| Formula | Space group | lab value | Functional | Result |
|---|---|---|---|---|
| ZrCuRbS₃ | Cmcm | - | r²SCAN | occupation n_4p per Rb atom 6.0; DOS-weighted average of E − E_VBM over occupied Rb 4p states -11.22 eV; occupation n_3d per Cu atom 9.6; DOS-weighted average of E − E_VBM over occupied Cu 3d states -2.39 eV; occupation n_4d per Zr atom 2.7; occupation n_3p per S atom 4.9 |
| MnHgSe₂ | R3̄m | - | r²SCAN+rVV10 | Hg 5d PDOS at EF (states/eV/Hg atom) 0.002; Mn 3d PDOS at EF (states/eV/Mn atom) 0.097; Se 4p PDOS at EF (states/eV/Se atom) 0.25 |
| Sr3Mg2Au4Ga2 | P-3m1 | - | r²SCAN | density of electronic states at εF 0.54 per eV per atom |
| CoMgP₂O₇ | P1̄ | - | r²SCAN+U | elastic stiffness constant C44 49.6 GPa; elastic stiffness constant C55 73.1 GPa; elastic stiffness constant C66 74.9 GPa; elastic stiffness constant C14 4.4 GPa; elastic stiffness constant C15 25.2 GPa; elastic stiffness constant C16 -5.5 GPa |
| NiY₃ | Pnma | - | r²SCAN | ΔHf -0.21 eV per atom |
| CsCaC₂O₆ | C2/c | - | HSE | calculated bandgap Eg for a single spin orientation 7.55 eV |
| AlN | - | refractive index = 2.2 (wurtzite, 300 K), electronic permittivity = 4.6 | r²SCAN shifted to the HSE06 gap | long-wavelength index of refraction 1.99; electronic part of the relative permittivity (εel) 3.97; 589 nm refractive index 2.03; long-wavelength birefringence 0.037; birefringence (λ = 589 nm) 0.040; reciprocal dispersive power 45 |
| Sc6Au5Ga | Cmmm | - | r²SCAN | Re εr at 633 nm wavelength -1.7; dielectric loss factor ε″ at 633 nm wavelength 9.6 |
| Bi₂InBa₂ | P4/mbm | - | r²SCAN+rVV10 | occupation n_6s per Bi atom 1.8; occupied Bi 6s band centre relative to EF -10.91 eV; occupation n_6p per Bi atom 4.1; occupied Bi 6p band centre relative to EF -2.40 eV |
| CuNi | P3̄m1 | - | r²SCAN | magnitude of CQ(Cu) 0.813 MHz; highest nuclear quadrupole resonance frequency of copper 0.407 MHz |
| Sc₄GeC₂Bi | P6̄m2 | - | r²SCAN | bulk modulus B 102 GPa |
| Sr2AgGa4Sn3 | P-4m2 | - | r²SCAN | product of resistivity and electron mean free path along the least favourable axis 120 ×10⁻¹⁶ Ω m² |
| AcO₃H₃ | P6₃/m | - | r²SCAN + spin-orbit coupling | valence-band spin-splitting energy 0.00 meV; valence-band spin-splitting strength αv 0.00 eV Å; conduction-band spin splitting 0.00 meV; spin-splitting strength α in the conduction band 0.00 eV Å |
| CsNaSbCl6 | P312 | - | HSE | calculated smallest valence-to-conduction band separation at the same k-point 1.01 eV; calculated electronic band gap Eg with SOC included 0.96 eV |
| Sn₆Hf₅Sc₅ | Amm2 | - | r²SCAN | volume 22.2 Å³ per atom |
| Zn₅RuTi₆ | Cmmm | - | r²SCAN | Ti–Ru nearest-neighbor distance 2.65 Å; Ti–Zn nearest-neighbor distance 2.68 Å |
| Cu2MgMn4(PO4)6 | C2 | - | r²SCAN+U | volume magnetization μ0M 0.36 T |
| TiAmSiO₅ | Cc | - | r²SCAN+U | conduction-band density-of-states effective mass 22 m_e; effective density of states at the conduction band edge at 300 K 2.6e+21 per cm³; energy separation to the next conduction band of the same spin 1.02 eV; effective mass of a hole (m*h) 13 m_e; hole DOS effective mass 14 m_e; valence band effective density of states Nv at 300 K 1.3e+21 per cm³ |
| C8H24Cl2N2Si4 | P21/c | - | r²SCAN+rVV10 | avg. Bader charge (N) -2.39 e; avg. Bader charge (H) 0.03 e; avg. Bader charge (Si) 3.04 e; avg. Bader charge (C) -0.82 e; avg. Bader charge (Cl) -0.80 e |
| PuCd₂K₂Te₄ | C2/m | - | r²SCAN+rVV10 | occupied Pu 5f band centre relative to EF -0.60 eV; occupation n_5s per Te atom 1.8; occupied Te 5s band centre relative to EF -12.26 eV; occupation n_5p per Te atom 4.9; occupied Te 5p band centre relative to EF -3.63 eV |
| SnMnK₂I₆ | R3̄ | - | r²SCAN+U+rVV10 | unsigned on-site spin magnetic moment (Mn, w/ SOC) 4.61 μ_B |
| BaCu5In | I-4m2 | - | r²SCAN | Drude plasma frequency 4.32 eV; Fermi-surface rms average of vF 6.30 ×10⁵ m/s; ρλ 17.8 ×10⁻¹⁶ Ω m²; lowest plasma frequency ωp 4.21 eV; Drude plasma energy (maximum over directions) 4.37 eV; ρ × λ (best axis) 17.4 ×10⁻¹⁶ Ω m² |
| YZrPb | P4/nmm | - | r²SCAN | electric field gradient Vzz at Pb 1.11 ×10²¹ V/m²; lead electric field gradient (EFG) asymmetry parameter 0.51 |
| CrTl₄Br₇ | C2/m | - | r²SCAN+U+rVV10 | volume magnetization μ0M 0.094 T; spin polarization of the density of states at the Fermi level 50 % |